- gaseous Ir(allyl)(CO)3, name: (allyl)tricarbonyliridium: ωB97M-V without VV10//ωB97X-D3(BJ) (remark: not checked against measurements) electronic contribution to the mean static polarizability 17.4 Å^3
- monoclinic HfO2 (P21/c) alloyed with Mg and Ta at 6.25% and 12.5% of the metal sites, respectively, stress-free, one quasi-random Hf26Ta4Mg2O64 cell: r2SCAN+rVV10 (remark: not checked against measurements) direction-averaged optical permittivity 4.63
- Ru(0001)-(2×2) with 0.25 ML of O in hcp sites, O atom (bonded to C, and to Ru of the surface; one of 3 alike) of intact adsorbed tricarbonyl(1,3-cyclohexadiene)ruthenium, coverage 0.99 per nm²: r2SCAN+rVV10 length of the O–C bond 1.24 Å, O(adsorbate)-Ru(surface) bond distance 2.15 Å, vertical position with respect to the top non-H surface atom prior to adsorption 0.9 Å
- gas-phase dissociative ionization e⁻ + PCl2(SMe) → PCl(SMe) + Cl⁺ + 2 e⁻: r2SCAN-D4//ωB97X-D3(BJ) (remark: not checked against measurements) thermodynamic threshold energy at 0 K 16.29 eV